{"formula": "MgZr3Os2", "sg": "#123", "xc": "DFT-r2SCAN", "bulk modulus [GPa]": 137}
{"formula": "rock-salt lanthanum monotelluride", "xc": "DFT-r2SCAN", "bulk modulus [GPa]": 58, "measured": "bulk modulus = 60.6 GPa"}
{"formula": "BeWO4", "sg": "I41/amd", "xc": "DFT-PBE", "bulk modulus [GPa]": 258}
{"formula": "Ti2VGeB4", "sg": "#156", "xc": "DFT-r2SCAN", "bulk modulus [GPa]": 217}
{"formula": "EuIrP", "sg": "#198", "xc": "DFT-r2SCAN", "bulk modulus [GPa]": 117}
{"formula": "HfCuSn", "sg": "P63mc", "xc": "DFT-PBE", "bulk modulus [GPa]": 108}
{"formula": "EuW2Si2N", "sg": "P4/mmm", "xc": "DFT-r2SCAN", "bulk modulus [GPa]": 181}
{"formula": "MoNiP", "sg": "#189", "xc": "DFT-PBE", "bulk modulus [GPa]": 240}
{"formula": "phosphorus oxynitride", "sg": "#31", "xc": "DFT-r2SCAN", "bulk modulus [GPa]": 92, "measured": "PON (cristobalite-type, I-42d): bulk modulus = 80 GPa (298 K, rough Birch-Murnaghan fit to all P-V data, including above the 12-20 GPa transition, synchrotron X-ray diffraction compression)"}
{"formula": "NaSiBO4", "sg": "I-4", "case": "no spin", "xc": "DFT-r2SCAN", "bulk modulus [GPa]": 103}
{"formula": "RhIrSi2", "sg": "P21/m", "case": "no spin", "xc": "DFT-r2SCAN", "bulk modulus [GPa]": 219}
{"formula": "V4CrC4", "sg": "#87", "xc": "DFT-r2SCAN", "bulk modulus [GPa]": 224}
{"formula": "CsAgF2", "sg": "#123", "xc": "DFT-r2SCAN", "bulk modulus [GPa]": 24}
{"formula": "Li4GdAs2", "sg": "R-3m", "xc": "r2SCAN+rVV10", "bulk modulus [GPa]": 51}
{"formula": "Sc3Co4Si4", "sg": "#71", "case": "no spin", "xc": "DFT-r2SCAN", "bulk modulus [GPa]": 162}
{"formula": "FeCr(BO3)2", "sg": "#148", "xc": "r2SCAN+U", "bulk modulus [GPa]": 205}
{"formula": "Mo2BP", "sg": "#194", "xc": "DFT-r2SCAN", "bulk modulus [GPa]": 242}
{"formula": "WMo4B3", "sg": "#140", "xc": "DFT-PBE", "bulk modulus [GPa]": 300}
{"formula": "K2CdPb", "sg": "Cmcm", "xc": "r2SCAN+rVV10", "bulk modulus [GPa]": 15}
{"formula": "VTc2Rh", "sg": "#63", "xc": "DFT-r2SCAN", "bulk modulus [GPa]": 271}
{"formula": "ScZrS2", "sg": "#194", "case": "no spin", "xc": "DFT-r2SCAN", "bulk modulus [GPa]": 125}
{"formula": "CeAuIn", "sg": "#189", "xc": "DFT-PBE", "bulk modulus [GPa]": 67}
{"formula": "WRe5B2", "sg": "#38", "xc": "DFT-r2SCAN", "bulk modulus [GPa]": 387}
{"formula": "Rb2Au3TlAs2", "sg": "#166", "xc": "r2SCAN+rVV10", "bulk modulus [GPa]": 30}
{"formula": "fluorite-type PtGa2", "sg": "#225", "xc": "DFT-r2SCAN", "bulk modulus [GPa]": 135}
{"formula": "Hf6InPb", "sg": "#123", "xc": "DFT-r2SCAN", "bulk modulus [GPa]": 112}
{"formula": "Ti2NiAl3", "sg": "Cmcm", "xc": "DFT-r2SCAN", "bulk modulus [GPa]": 136}
{"formula": "Ba4PtN2", "sg": "#10", "xc": "r2SCAN+rVV10", "bulk modulus [GPa]": 38}
{"formula": "DyRh2In", "sg": "#225", "xc": "DFT-PBE", "bulk modulus [GPa]": 131}
{"formula": "PbC6ClF", "sg": "#1", "xc": "r2SCAN+rVV10", "bulk modulus [GPa]": 81}
{"formula": "GdTiNbN4", "sg": "#36", "xc": "DFT-r2SCAN", "bulk modulus [GPa]": 210}
{"formula": "cubic Laves phase TmIr2", "xc": "DFT-PBE", "bulk modulus [GPa]": 206}